Calculated properties

| crystal | space group | theory | interband ε2 (3 eV) | interband ε2 (5 eV) |
|---|---|---|---|---|
| Ni3Pt2 | R-3m | DFT-r2SCAN | 9.8 | 5.2 |